When the (010) facet of AgPS3 in C2/m (10.1 Å thin film) is calculated with LAK, the calculated Eg^dir is 2.057 eV. When Bi replacing Te (next to 1 Mo and 2 W) in MoSe4Te4W3 in Pmm2 (25% Bi substitution) is calculated with PBE+D3(BJ) (remark: doubtful), the net spin magnetization integrated over the cell is 0.084 μ_B and the maximum atom-resolved spin moment is 0.033 μ_B. When In6SSe2Te3 in P3m1 is calculated with PBE+D3(BJ), the lattice constant a is 4.168 Å and the lattice constant c is 25.25 Å. We ran vdW-DF-cx on the (11-20) facet of AlAsGa2Sb2 in P3m1 (8.6 Å thin film) and found that its E_vac − E_CBM is 4.06 eV. When Sb replacing S (site 3 of 4) in ordered Hg0.25Zn0.75S in Pm (+2% in-plane biaxial strain, (010)-oriented (hexagonal parent {11-20}), doping level 1 in 16) is calculated with PBEsol, the lattice constant a is 6.490 Å, the b lattice parameter is 3.814 Å, the lattice constant c is 6.861 Å, the mean distance between the dopant and its 4 nearest neighbours is 2.572 Å and the relative change in volume per atom is 0.796 %. We ran LDA on Se replacing S in ordered ZnS0.5Te0.5 in R3m (1/7 substitution) (remark: doubtful: it includes the strain energy of another functional's geometry) and found that its ΔE_sub is 0.25 eV. We ran PBE0@PBE on the (10-10) facet of GaN (11.2 Å thin film) and found that its calculated E_gap is 3.30 eV. Measurements on bulk GaN (P63mc) find a band gap of 3.39 eV (bulk). We ran revPBE on the (010) facet of CHf3N2 in Immm (4.6 Å thin film) (remark: doubtful: it includes the strain energy of another functional's geometry) and found that its specific surface energy is 1.52 J m⁻². We ran MACE-MPA-0 (machine-learned potential) on neutral antisite B on the Ni sublattice in BFeNi in Ima2 (24-atom simulation cell, with respect to the elemental phases) and found that its formation energy is 1.55 eV. We ran SevenNet-0 (machine-learned potential) on In2Si2O7 in C2/m and found that its formation energy from the elements is -2.28 eV atom⁻¹. When Sb5As3 in R3m is calculated with LAK (remark: doubtful: it includes the strain energy of another functional's geometry), the ΔE_mix vs. R-3m Sb and R-3m As is 14.26 meV/atom. We ran PBEsol on the (001) facet of B4Fe2Mo in Immm (12.5 Å thin film) and found that its work function φ is 4.69 eV. We ran HSE06@PBE on a neutral missing Te atom (site 1 of 2) in KLi2NaTe2 in Pmma (supercell of 24 atoms) and found that its calculated largest energy gap near the Fermi level is 1.258 eV and its calculated energy separation between the highest filled and lowest empty states is 0.579 eV. When Ag substituting for Zn (site 2 of 3) in CdZn3O4 in Pm (under -1.5% of biaxial strain in the (001) plane (on the ordered crystal's own axes), 1 in 12) is calculated with AM05, the net spin magnetization integrated over the cell is 1 μ_B and the maximum atom-resolved spin moment is 0.287 μ_B. We ran rev-vdW-DF2 on a 2D form of GeSe6Sn2 in C2/m (2L) and found that its E_vac − E_CBM is 5.77 eV. We ran r2SCAN on a neutral missing Zn atom in rutile F2Zn (supercell of 24 atoms) and found that its net spin magnetization integrated over the cell is 2 μ_B and its maximum atom-resolved spin moment is 0.181 μ_B. We ran SevenNet-0 (machine-learned potential) on Ir3O8W in R-3 and found that its elastic tensor component C44 is 89.43 GPa and its νH is 0.374. We ran GFN1-xTB (tight binding) on AlAsGa3In2P5 in Cm and found that its Voigt–Reuss–Hill shear modulus is 33.21 GPa, its VRH Young's modulus is 86.02 GPa, its maximum zone-centre vibrational frequency of the computational cell is 410.0 1/cm, its νH is 0.295, its empirically estimated Vickers hardness is 5.014 GPa and its polycrystalline longitudinal sound velocity is 5.258 km s⁻¹. We ran PBE on InGaO3 in Cm and found that its Ga–neighbour distance averaged over the 4 closest atoms is 1.958 Å. When FeIn4MnO8 in F-43m is calculated with PBEsol (remark: not the ground state), the magnetic moment is 0.65 μB/atom. When otavite (CCdO3) is calculated with PBE, the εs is 10.2. We ran PBEsol on Al3As2Ga2InP4 in Cm and found that its As–neighbour distance averaged over the 4 closest atoms is 2.452 Å and its P–neighbour distance averaged over the 4 closest atoms is 2.410 Å. We ran PBE on the (110) facet of ordered Hf0.5Ti0.5O2 in I41/amd (4.8 Å thin film) and found that its mean nearest-neighbour distance is 1.890 Å, its height difference between the highest and lowest nuclei in the film is 4.420 Å and its shortest interatomic contact is 1.841 Å. When the (110) facet of B2FeTi in Pmn21 (8.0 Å thin film) is calculated with r2SCAN (remark: not the ground state; doubtful), the work function φ is 4.25 eV. When a 2D form of rhombohedral Cl3Cr (1-layer) is calculated with LDA, the me* is 1.65 m_e. We ran PBEsol on a 2D form of S3Se5Sn2Zr2 and found that its formation energy from the elements is -0.83 eV atom⁻¹. We ran PBEsol on LaNb2O8Y in C2 and found that its hole eff. mass (directional harmonic avg.) is 1.788 m_e, its Voigt–Reuss–Hill shear modulus is 59.85 GPa, its VRH Young's modulus is 157.3 GPa, its maximum zone-centre vibrational frequency of the computational cell is 791.8 1/cm, its mixing energy relative to LaNbO4 and YNbO4 in the C2/c structure is 11.54 meV/atom and its νH is 0.314. We ran LDA on Bi substituting for Si in NiSi2 in Fm-3m (6.25% Bi) and found that its density of states within about 0.4 eV of the Fermi energy is 0.303 states/eV per atom. When Al replacing Si (site 2 of 7) in Ge5Si7 in Cm (4.76% Al substitution) is calculated with PBEsol, the lattice constant a is 13.01 Å, the b lattice parameter is 3.920 Å, the lattice constant c is 11.13 Å, the mean distance between the dopant and its 4 nearest neighbours is 2.439 Å and the relative change in volume per atom is 0.669 %. We ran PBE on LiScBiNbO6 in Pm and found that its calculated E_gap is 2.95 eV. When a neutral Na-on-Nb antisite in KNaSbNbO6 in F-43m (40-atom cell) is calculated with SCAN (remark: doubtful: the moment doesn't fit the electron count, so bands are partly filled on this k-mesh), the net spin magnetization integrated over the cell is 3.333 μ_B and the maximum atom-resolved spin moment is 0.331 μ_B. When P substituting for Sb in Al2AsSb in R3m (1 in 7) is calculated with HSE06@PBE, the calculated largest energy gap near the Fermi level is 1.413 eV and the calculated energy separation between the highest filled and lowest empty states is 1.413 eV.